According to r2SCAN meta-GGA, Ba8Ag2In (C2/m, No. 12) (remark: elastically unstable) has an elastic stiffness constant C46 of 0.3 GPa.
According to r2SCAN meta-GGA, LaTaSi3 (P63/mmc) has a modulus of the tantalum nuclear quadrupole coupling e²Qq/h of 1352 MHz, a highest Ta NQR frequency of 290 MHz, a principal EFG component Vzz at the Si site of 1.65 ×10²¹ V/m² and an asymmetry parameter of the electric field gradient at Si of 0.65.
According to r²SCAN shifted to the HSE06 gap, Na3NiCr2S6 (C2/m, No. 12) has a theoretical optical absorption onset relative to Eg of 0.06 eV, a lowest photon energy with direct absorption coefficient α_dir ≥ 10 μm⁻¹ of 1.71 eV, an α at 589 nm (direct transitions only) of 11 per μm and a theoretical maximum power conversion efficiency of a 0.5 μm thick solar cell from direct absorption of 25.7 %.
At the r2SCAN meta-GGA level, Na2Au2Zn (Immm, No. 71) shows a plasma energy of 6.41 eV, a Fermi-surface rms average of vF of 11.2 ×10⁵ m/s, a product of electrical resistivity ρ and carrier mean free path λ of 13.7 ×10⁻¹⁶ Ω m², a smallest principal plasma frequency of 4.68 eV, an ωp,max of 7.45 eV and a resistivity scaling figure of merit ρλ for the best axis of 10.6 ×10⁻¹⁶ Ω m².
At the r2SCAN meta-GGA level, ZnIn6Bi (C2/m) shows a PDOS(EF) of zinc 3d orbitals per eV per atom of Zn of 0.007, a PDOS(EF) of indium 5s orbitals per eV per atom of In of 0.11, a PDOS(EF) of indium 5p orbitals per eV per atom of In of 0.31, a PDOS(EF) of bismuth 6s orbitals per eV per atom of Bi of 0.041 and a PDOS(EF) of bismuth 6p orbitals per eV per atom of Bi of 0.63.
At the r2SCAN meta-GGA level, Sc6Ni5Sn (Cmmm) shows a plasma energy of 4.27 eV, a Fermi-surface rms average of vF of 4.12 ×10⁵ m/s, a product of electrical resistivity ρ and carrier mean free path λ of 11.8 ×10⁻¹⁶ Ω m², a smallest principal plasma frequency of 3.99 eV, an ωp,max of 4.74 eV and a resistivity scaling figure of merit ρλ for the best axis of 10.1 ×10⁻¹⁶ Ω m².
At the r²SCAN+rVV10 level, C12H16OSi (P21, No. 4) shows a nearest-neighbour H–C distance of 1.08 Å, a nearest-neighbour C–O distance of 1.21 Å, a C–C nearest-neighbor distance of 1.34 Å and a nearest-neighbour Si–C distance of 1.86 Å.
At the r2SCAN meta-GGA level, BaCaGe2 (Pnma, No. 62) shows an interband part of Im ε(ω) at a photon energy of 0.5 eV of 14, an interband part of Im ε(ω) at a photon energy of 0.75 eV of 18, an interband part of Im ε(ω) at a photon energy of 1 eV of 9.9, an interband part of Im ε(ω) at a photon energy of 1.25 eV of 8.4, an interband part of Im ε(ω) at a photon energy of 1.5 eV of 6.5 and an interband part of Im ε(ω) at a photon energy of 2 eV of 12.
According to r2SCAN meta-GGA, Co3Ga16 (Ccce, No. 68) has a volume per atom of 15.6 A^3/atom.
According to r2SCAN meta-GGA, BaPtWO6 (P312, No. 149) has a B/G of 2.84, a longitudinal speed of sound of 4.45 km/s, a transverse sound velocity of 2.18 km/s, a Debye velocity of 2.44 km/s, a Debye temperature (ΘD) of 293 K and a κph,min of 0.79 W/mK.
According to r2SCAN meta-GGA, SrCu2In2 (C2/m, No. 12) has a reflectivity for light of wavelength 450 nm of 48 %, a reflectivity for light of wavelength 550 nm of 48 %, a reflectivity for light of wavelength 633 nm of 58 % and a reflectivity for light of wavelength 650 nm of 61 %.
According to r2SCAN meta-GGA, RbH2PO4·H2O (P21/c, No. 14) has an average electron effective mass of 0.51 mₑ.
At the HSE06 hybrid DFT level, Cs3GaSe3 (P21/c) shows a theoretical smallest direct gap of 3.35 eV and a theoretical band gap including spin-orbit coupling of 3.23 eV.
According to r2SCAN meta-GGA, CsLi7(P2O7)2 (P-1) has a mh* (21° from a*) of 10 mₑ and an effective hole mass 13° away from the [110] direction of 19 mₑ.
At the r2SCAN meta-GGA level, SrPdAuIn2 (P4/nmm, No. 129) shows a mean atoms-in-molecules (AIM) charge on Sr of 1.46 e, a mean atoms-in-molecules (AIM) charge on Pd of -0.81 e, a mean atoms-in-molecules (AIM) charge on Au of -1.27 e and a mean atoms-in-molecules (AIM) charge on In of 0.31 e.
At the r2SCAN meta-GGA level, La2Pt6GaSi (Pmmn, No. 59) shows an occupation n_4s per Ga atom of 1.2, a normalized first moment of the occupied Ga 4s projected density of states about EF of -7.39 eV, an occupation n_4p per Ga atom of 2.3, a normalized first moment of the occupied Ga 4p projected density of states about EF of -3.59 eV, an occupation n_3p per Si atom of 2.8 and a normalized first moment of the occupied Si 3p projected density of states about EF of -4.52 eV.